Computed values

Ti2Rh5GaB2 (P4/mbm) | r2SCAN | Ga quadrupolar coupling magnitude 15.3 MHz | highest nuclear quadrupole resonance frequency of gallium 7.66 MHz | Vzz at the B nucleus -0.39 ×10²¹ V/m² | EFG asymmetry (B) 0.54 | B quadrupolar coupling magnitude 0.379 MHz | highest nuclear quadrupole resonance frequency of boron 0.199 MHz
tetragonal Ga₂In₂Zn (P4/mbm) | r2SCAN | In quadrupolar coupling magnitude 81.6 MHz | highest nuclear quadrupole resonance frequency of indium 13.6 MHz | Vzz at the Ga nucleus 5.10 ×10²¹ V/m² | EFG asymmetry (Ga) 0.10 | Ga quadrupolar coupling magnitude 21.1 MHz | highest nuclear quadrupole resonance frequency of gallium 10.6 MHz
trigonal Ti₂ZrBa₃O₉ (P3̄m1) | r2SCAN | Ti quadrupolar coupling magnitude 0.605 MHz | highest nuclear quadrupole resonance frequency of titanium 0.130 MHz
tetragonal MnCaF₄ (P4/nbm) | r²SCAN+U | Mn quadrupolar coupling magnitude 16.1 MHz | highest nuclear quadrupole resonance frequency of manganese 4.83 MHz | Vzz at the F nucleus 2.76 ×10²¹ V/m² | EFG asymmetry (F) 0.04